First-principles data

Compound; Symmetry; System; Theory; Remark; Result
substrate-free HfO2 film 6 cation layers thick, cut parallel to the (111) plane of the monoclinic P21/c crystal; -; bare, doped with 2 N for O and 1 O vacancy per 49 Å² cell, dopants in the second cation layer; r²SCAN on r²SCAN+rVV10 geometries; "the same calculation in r2SCAN+rVV10 missed its lab check; includes a lasting rearrangement of the host; includes a move of the O vacancy to the surface"; segregation energy relative to the middle of the film (negative if favorable) -0.375 eV per N
clean Ta(110); -; "C atom (bonded to H and 2 C, and to 3 Ta of the surface; one of 2 alike) of intact adsorbed HfCp(NMe2)3, coverage 0.81 per nm²"; r²SCAN ΔSCF on r²SCAN+rVV10 geometries; "its lab check passed, but had no case like this; partly dissociated, with a bond stretched by over 18%"; C 1s core-level binding energy (CLBE, Fermi-level reference, aligned to one measured peak) 284.70 eV
amorphous In-Ga oxide (In:Ga = 2:1); -; "14 non-hydroxyl O atoms (those within 4 Å of the defect) at two interstitial H from a split H2 (charge 0; as one H on metal and a hydroxyl; the metals nearest to either H are In at 1.8 Å, Ga at 2.6 Å, In at 2.7 Å, In at 2.7 Å and In at 2.8 Å)"; r2SCAN meta-GGA; "not checked against measurements; a learned potential made the glass"; initial-state contribution to the mean oxygen 1s binding-energy shift from the same atoms in the absence of the defect 0.05 eV
amorphous In-Zn oxide (In:Zn = 1:5); -; O atom (bonded to 2 In and 2 Zn at 1.94 to 2.17 Å), defect-free, quenched sample 4; LAK on r²SCAN geometries; "such values missed their lab check; a learned potential made the glass"; ¹⁷O quadrupole coupling C_Q (eQV_zz/h) -1.06 MHz
InAl3P4; P-43m, no. 215; Mg interstitial defect, an ordered alloy; r²SCAN with HSE06 band edges; "a lower state may be missing; a further charge may be stable; the guest may have taken a host atom's site"; lowest stable charge state 0.00 e
NiSi2; Fm-3m, no. 225; W in solid solution, rich limits set by the pure elements or spontaneous vacancies, ignoring other compounds; r2SCAN meta-GGA; not checked against measurements; "Q_int (equilibrium, Ni-rich, from the most stable site) 5.53 eV; Q_int (equilibrium, Si-rich, from the most stable site) 5.62 eV"
bilayer of GaSe-type Ga2SSe (Se-Ga-Ga-S from the bottom) on GaSe midway between AbbA BaaB and AbbA CbbC stacking; -; sites lettered from the bottom, anions in capitals, strained to a common lattice; DFT-LDA; not checked against measurements; "ΔE w.r.t. AbbA BaaB stacking 14.68 meV per unit cell; vertical separation between the closest atomic planes of neighboring layers 3.262 Å; Δφ (electrostatic potential in vacuum, above minus below) -223.0 mV"
YAl3N4; Cm; vanadium (V, which isn't a vacancy) on Al's site, an ordered alloy, on the 2a site with 4 N neighbours at a mean 1.95 Å; r2SCAN meta-GGA; -; "distance between V and its nearest neighbor N in the +2 charge state 1.76 Å; off-center distance of the V dopant, charge state +2 0.08 Å; distance between V and its nearest neighbor N in the +1 charge state 1.83 Å; off-center distance of the V dopant, charge state +1 0.06 Å; distance between V and its nearest neighbor N in the 0 charge state 1.93 Å; off-center distance of the V dopant, charge state 0 0.11 Å"
the reaction SiH3SiHSiH3* → SiH3SiH* + SiH3* on Si-terminated Mo5Si3(110); -; -; harmonic transition-state theory on RPBE//rev-vdW-DF2; -; "log10(k_1/s⁻¹), forward step, T = 200 °C 7.8; log10(k_1/s⁻¹), forward step, T = 300 °C 8.7; log10(k_1/s⁻¹), forward step, T = 400 °C 9.3; log10 of the reverse rate constant in s⁻¹ at 300 °C, per site at unit coverages 2.4"
beta-Si3N4; -; substitutional Hf impurity at the Si site neighboring a substitutional Mg impurity at the Si site, in its lowest form at each charge; HSE06 hybrid DFT; "the supercell may bias an open shell's anisotropy; not checked against measurements"; "minimum principal component of the elastic dipole tensor, charge state -1, Fermi level at the valence band maximum (positive for expansion) 17.4 eV; second-largest principal value of the elastic dipole tensor P_ij at q = -1 with the Fermi level at the valence band edge (positive sign for expansion) 37.7 eV; most positive principal value of the elastic dipole tensor for charge state -1, Fermi level pinned at the VBM (positive for an expansive defect) 40.2 eV"
NaTaO3 perovskite; -; (110) film at +2% biaxial strain, space group Pna21, pseudocubic axes a ≤ b; PBEsol on r²SCAN+rVV10 geometries; this method missed its lab check; "optical relative permittivity parallel to a 5.28; ε^∞_bb 5.28; cc component of the high-frequency dielectric tensor ε_∞ 5.23"
HfZrO4; Pc; La on Hf's site next to Mg on Hf's site, polar orthorhombic phase, Hf and Zr in alternate (001) planes, charge 0, spin 1/2, about C1 symmetry, nucleus: O with 2 Zr at 2.03 to 2.04 Å and 1 La at 2.36 Å, 2.61 Å from the atom with the most spin; PBEsol on HSE06 geometries; a lower, rearranged state exists; "isotropic hyperfine interaction with the oxygen-17 nucleus -5.00 MHz; uniaxial hyperfine constant b of the oxygen-17 nucleus (A∥ = a + 2b) -7.58 MHz; oxygen-17 quadrupole coupling constant (QCC) 0.81 MHz; net spin within the atom's Voronoi cell 0.047 electrons"
α-cristobalite SiO2(101) surface with 4.9 single silanol groups per nm²; -; "band of the C-H stretch of CH2 bonded to two C (the lower in wavenumber of 2 such; one mode per cell) at the reacting site after the step Ru(chd)(CO)3 → Ru(chd)(CO)2* + CO (chd = 1,3-cyclohexadiene), 1.6 nm² cell"; DFT (PBEsol); "not checked against measurements; the product may have lower forms"; infrared intensity per cell for polarization perpendicular to the surface 2.2 km/mol
wet-chemical Ge-Si bond oxidation in SiGe (Ge(SiH3)2(OH)-SiH3 cluster) by aqueous H2O2 containing NH3; -; 3 further explicit waters, etchant at 1 mol/L, its parts already together, multistep oxidation; ωB97M-V/SMD//B3LYP-D4; "this method missed its lab check; ωB97M-V's barriers for Ge and SiGe are far above those from measured etch rates"; "Gibbs free energy of activation ΔG‡ at 25 °C for the greatest climb from the reactants or any previously reached minimum 55.8 kJ mol⁻¹; common logarithm of the transition-state theory (TST) rate per bond per second with 1 molar pre-associated etchant at 25 °C 3.0"
gas-phase dissociative ionization e⁻ + HfEt(NMe2) → HfEt + NMe2⁺ (rearranged) + 2 e⁻; -; -; CCSD(T)//ωB97X-D3(BJ); "not checked against measurements; the spin-orbit correction may lower a closed shell slightly too much"; thermochemical reaction threshold ΔE(0 K) 9.86 eV
P in place of Hf at the 180° domain wall on (010) in polar orthorhombic (Pca21) Hf0.5Zr0.5O2; -; with the tetragonal pattern reversed and the polar layers in register, which is locally Pbca, cations ordered in planes that alternate along c, charge +1, defect at (0, 0, 0) of the non-polar parent's cell, one defect per 53 Å² of wall, wall moving with oxygen crossing the cation plane; LDA on r²SCAN+rVV10 geometries; "not checked against measurements; the defect partly reverses its neighbours; a lower path may be missing; uncorrected for its images' field, which can attract the wall"; "activation energy for the domain wall to step through the defect (easier direction) 0.699 eV; migration barrier for the domain-wall step through the defect, harder direction 0.961 eV; overall activation energy for the domain wall to cross the defect, easier direction 1.544 eV; E_a for domain-wall motion past the defect (overall, hard direction) 1.544 eV"
CH adsorbed on Al-terminated γ-TiAl(110) precovered with 15.3 Al per nm²; -; 1.37 nm² cell; r²SCAN+rVV10//rev-vdW-DF2; "the same calculation in rev-vdW-DF2 missed its lab check on clean surfaces; the slab's lower magnetic state isn't used"; "formation energy referenced to gas-phase CH4 and H2 1.17 eV; change in adsorption energy relative to the clean surface (positive = weaker binding) 0.42 eV"
β-Ga2O3; -; substitutional vanadium impurity at the Ga site, on the Ga site with 6 O neighbours at a mean 2.00 Å, net spin 1 μB at charge +1 and 2 μB at charge 0; HSE06 hybrid DFT; such barriers missed their lab check, and real ones can be far lower; "classical activation energy for electron capture at charge +1, from the CC diagram 0.17 eV; electron capture barrier from Marcus theory (initial charge state +1) 0.18 eV"
monoclinic (P21/c) ZrO2 with Ca on 6.25% of the cation sites and Nb on 12.5% of the cation sites; -; stress-free, one quasi-random Zr26Nb4Ca2O64 cell; r²SCAN+rVV10; -; "direction-averaged clamped-strain static permittivity 21.1; lowest principal static dielectric constant at constant strain 16.9; intermediate principal value of the clamped static dielectric tensor 22.2; largest principal static relative permittivity ε^S 24.1"
gas-phase ligand-exchange reaction WBr5 + SiH2Cl2 → WHBr4 + SiHBrCl2; -; -; ωB97X-D3(BJ); -; "entropy of reaction at 298 K and 1 bar 15.2 J/(mol K); ZPE contribution to the enthalpy of reaction 0.8 kJ mol⁻¹"
a parallel bilayer of MgCl2 on GaS in AbbA CaB stacking; -; sites lettered from the bottom, anions in capitals, strained to a common lattice; DFT-LDA; not checked against measurements; "E_v vs. top-surface vacuum level -6.255 eV; E_C − E_vac,top -3.881 eV"
intermediate of the gas-phase reaction Zr(N(CH3)2)4 + Si(NH2)4 → Zr(N(CH3)2)3(NH2) + Si(NH2)3(N(CH3)2); -; "singlet, with both the old and the new bonds; second reactant: a molecular model of an amino group; surface modeled: silicon nitride"; PW6B95-D3(BJ)//ωB97X-D3(BJ); not checked against measurements; relative enthalpy at 298 K (vs. separated reactants) -77.8 kJ mol⁻¹
bare Cu(100); -; "surface Cu atom (bonded to 8 Cu, and to S of the adsorbate; 0.1 Å above the adsorbate-free surface's top heavy atom; one of 2 alike) beside intact adsorbed EtSH, coverage 0.99 per nm²"; r²SCAN ΔSCF on r²SCAN+rVV10 geometries; its lab check passed, but had no case like this; "Cu 2p3/2 core-level binding energy (CLBE, Fermi-level reference, aligned to one measured peak) 932.76 eV; binding energy offset of the copper 2p3/2 photoemission peak from the substrate's own peak -0.04 eV; Cu 2p3/2 CLS in the initial-state approximation, relative to the substrate peak -0.20 eV; ΔBE_final(Cu 2p3/2) vs. substrate peak 0.16 eV"
Al2Ca; Fd-3m, no. 227; one excess Ca atom, having taken the site of one Al, which it pushed off; RPBE + dilute-defect thermodynamics; not checked against measurements; E_f,eff (low T, stoichiometric composition) 3.98 eV
4H-SiC; P63mc; Cl on C's site next to Ti on Si's site, 4H polytype, charge 0, spin 1/2, on the quasi-cubic site of C and the quasi-cubic site of Si, about Cs symmetry, nucleus: C with 3 Si at 1.83 to 1.84 Å and 1 Ti at 2.03 Å, 2.03 Å from the atom with the most spin, mean of 2 alike; HSE06 hybrid DFT; the ground state is unsure; "smallest-magnitude principal component of the carbon-13 HFC tensor -3.79 MHz; principal ¹³C hyperfine coupling constant of intermediate magnitude -9.67 MHz; largest-magnitude principal value of the ¹³C hyperfine tensor -12.0 MHz; core contribution to A_iso(¹³C) -0.87 MHz"
bare Ge(100), with buckled dimers (p(2×2)); -; "surface Ge atom (bonded to 3 Ge, and to I of the adsorbate; 0.5 Å below the adsorbate-free surface's top heavy atom) beside reacted HI (split into I (on Ge) and H (on Ge)), coverage 0.78 per nm²"; r²SCAN on r²SCAN+rVV10 geometries; other products may be lower; "ground-state q_Bader(Ge) 0.23 e; Bader charge of Ge with the core hole (hole charge included) -0.10 e"
amorphous Ga-Zn oxide (Ga:Zn = 5:1); -; "O atom (bonded to 2 Ga and 1 Zn; to 3 Ga without the defect; 3.43 Å from the defect) at interstitial H (charge -1; as a hydroxyl; nearest metals Ga at 2.4 Å, Zn at 2.5 Å, Zn at 2.5 Å, Ga at 2.6 Å and Ga at 2.7 Å)"; HSE06 on r²SCAN geometries; "such values missed their lab check; a learned potential made the glass; metals trap two of the electrons; includes a lasting rearrangement of the glass; the sign means little, as η is near 1"; ¹⁷O quadrupole coupling C_Q (eQV_zz/h) 3.00 MHz
GaAl3P4; P-43m, no. 215; Ta interstitial defect, an ordered alloy; r2SCAN meta-GGA; "the spin is unsure; a lower state may be missing"; "local magnetic moment on the Ta atom in charge state +2, within its PAW sphere 1.44 Bohr magnetons; local magnetic moment on the Ta atom in charge state +1, within its PAW sphere 1.00 Bohr magnetons; local magnetic moment on the Ta atom in charge state 0, within its PAW sphere 0.52 Bohr magnetons"
aqueous [Ti(C2O4)(H2O)4]⁺; -; "octahedral, doublet, ligand bound by 2 carboxyl O; ligand, in any protonation state: oxalate"; B3LYP-D4/C-PCM with no outer waters; -; largest harmonic wavenumber 3814 cm⁻¹
alpha-Al2O3; -; substitutional Ir impurity at the Al site, charge -2, spin 1, about C3 symmetry, nucleus: Al with 6 O at 1.91 to 1.93 Å, 2.7 Å from the atom with the most spin; r²SCAN on HSE06 geometries; this charge is never the stable one; "²⁷Al C_Q 1.57 MHz; net spin within the atom's Voronoi cell -0.004 electrons"
amorphous InGaZnO_x (In/Ga/Zn molar ratio 10/1/1); -; "O atom (bonded to 2 In and 1 Zn; to 3 In and 1 Zn without the defect; 3.50 Å from the defect) at an O vacancy (charge +2; the missing O was bonded to 2 In and 2 Zn; nearest metals Zn at 2.2 Å, In at 2.3 Å, In at 2.5 Å, Zn at 2.5 Å and In at 3.4 Å)"; LAK on r²SCAN geometries; "such values missed their lab check; a learned potential made the glass"; ¹⁷O quadrupole coupling C_Q (eQV_zz/h) 3.64 MHz
initially bare Ru(10-10), then modified (added O: 13.1 per nm²); -; recoil ejection of O from the surface, kick along the outward normal to the O atom, which has 2 O-Ru bonds to the surface and is outermost, 0.92 nm² cell at 0 K; r²SCAN molecular dynamics; this method missed its lab check on differences between elements' cohesive energies; "threshold recoil energy 4.92 eV; ratio of the threshold recoil energy T_th to the fixed-atom removal energy E_rem 1.03"